Calculated properties

O3-NaTiS2 (11-20) [R-3m, rhombohedral], 13.9 Å film / DFT (LDA) / density of states within about 0.2 eV of the Fermi level 0.545 states/eV per atom
Sc2Al3Ge2, (100)-oriented slab, about 10 Å thick (on the ordered crystal's own axes) / DFT (LDA) / density of states within about 0.2 eV of the Fermi level 0.574 states/eV per atom
Sc2RuZn2 (110) [I4/mmm, tetragonal], 6.8 Å film / DFT-PBEsol (remark: doubtful) / density of states within about 0.2 eV of the Fermi level 0.594 states/eV per atom
TaNb5W2 (100) [I4/mmm, tetragonal], 11.4 Å film / HISS / density of states within about 0.2 eV of the Fermi level 0.762 states/eV per atom
MnSn (10-10) [P6/mmm, hexagonal], 7.7 Å film / hybrid DFT (HSE06) / density of states within about 0.2 eV of the Fermi level 0.507 states/eV per atom / spin polarisation near the Fermi level -33.24 % / largest spin moment on one atom 4.176 μB
Mg3PdAl3Ge2 [P-62m, hexagonal] / DFT (LDA) / density of states within about 0.2 eV of the Fermi level 0.195 states/eV per atom
Mo4ReS8Se2 [Cm], sheet, 1 layer / DFT (LDA) (remark: doubtful: the average over energy may be far from the value at the Fermi level itself, and can even change the other way) / density of states within about 0.2 eV of the Fermi level 0.570 states/eV per atom
Zr4MnRh3 (110) [P4/mmm, tetragonal], 4.6 Å film / DFT (r2SCAN) (remark: doubtful) / density of states within about 0.2 eV of the Fermi level 0.893 states/eV per atom
Ta5Nb2Ni6 (10-11) [R-3m, rhombohedral], 8.3 Å film / DFT (r2SCAN) / density of states within about 0.2 eV of the Fermi level 1.023 states/eV per atom
Nb2CSSe [P3m1], sheet, 2 layers / HSE06+D3(BJ) / density of states within about 0.2 eV of the Fermi level 0.220 states/eV per atom
Ca2Ni2Ga3 (001) [C2/m, monoclinic], 12.3 Å film / DFT (r2SCAN) / density of states within about 0.2 eV of the Fermi level 0.425 states/eV per atom
CaLaS2 [P4/mmm, tetragonal] / WC / density of states within about 0.2 eV of the Fermi level 0.325 states/eV per atom / mean Fermi velocity 7.067 10⁵ m/s
Ti4VPd3 (110) [P4/mmm, tetragonal], 4.1 Å film / DFT (LDA) / density of states within about 0.2 eV of the Fermi level 1.412 states/eV per atom / spin polarisation near the Fermi level 3.82 % / largest spin moment on one atom 0.793 μB
MgZr2Au3, (101)-oriented slab, about 12 Å thick ({301} on the underlying tetragonal axes), with Ag for the outermost Au / DFT (r2SCAN) / density of states within about 0.2 eV of the Fermi level 0.738 states/eV per atom
Mn2Rh3Sb (11-20) [P-3m1, trigonal], 8.7 Å film / DFT-PBEsol / density of states within about 0.2 eV of the Fermi level 0.696 states/eV per atom / spin polarisation near the Fermi level 27.95 % / largest spin moment on one atom 3.992 μB
Zr2PtGa2 (100) [P4/mbm, tetragonal], 16.2 Å film / DFT-PBEsol / density of states within about 0.2 eV of the Fermi level 0.597 states/eV per atom